Simulation summary

r²SCAN+rVV10 run on RbCd2Zn2Sb3 (R-3m) finished: volume = 30 Å³/atom